the reaction CH3OH* → CH2OH* + H* on Mo(110) precovered with 2.3 (EtCp) per nm², 1.75 nm² cell by harmonic transition-state theory on optB88-vdW//rev-vdW-DF2 (remark: the same calculation in rev-vdW-DF2 missed its lab check on clean surfaces' barriers; any barrier to entering the layer is left out) -> log10 of the reactive sticking coefficient at 300 °C, neglecting site blocking by the layer -5.5